In₂SbAs (P4̄m2) by r²SCAN => density 5.57 g/cm^3, energy above the lowest-energy combination of other phases 21 meV/atom, E_coh per atom 2.85 eV atom⁻¹
Cs₃Au₂ (Pnma) by r²SCAN => density 5.42 g/cm^3, energy above the lowest-energy combination of other phases 28 meV/atom, E_coh per atom 2.05 eV atom⁻¹, density of states at the Fermi level 0.83 per eV per atom
alpha-Zr (P63/mmc), no spin by r²SCAN => density 6.45 g/cm^3, E_coh per atom 5.68 eV atom⁻¹, density of states at the Fermi level 0.764 per eV per atom; vs experiment: Zr (P63/mmc): density 6500 kg/m³ (343 K); Zr (hexagonal, P63/mmc): cohesive energy 6.25 eV per atom
AgMgVO4 (Pnma) by r²SCAN => density 4.90 g/cm^3, energy above the lowest-energy combination of other phases 11 meV/atom, E_coh per atom 5.17 eV atom⁻¹
Sc₃TiO (Pm3̄m), nonmagnetic calculation by r2SCAN+rVV10 => density 3.79 g/cm^3, E_coh per atom 5.25 eV atom⁻¹, density of states at the Fermi level 1.825 per eV per atom
Y₉Ga₅S₂₁ (P6₃) by r²SCAN => density 4.07 g/cm^3, energy above the lowest-energy combination of other phases 32 meV/atom, E_coh per atom 5.05 eV atom⁻¹
Zr4InGe7 (Pmm2) by r²SCAN => density 7.21 g/cm^3, energy above the lowest-energy combination of other phases 63 meV/atom, E_coh per atom 4.91 eV atom⁻¹, density of states at the Fermi level 0.18 per eV per atom
Li₃PaSe₄ (P2/c) by r²SCAN => density 5.30 g/cm^3, energy above the lowest-energy combination of other phases -46 meV/atom, E_coh per atom 4.17 eV atom⁻¹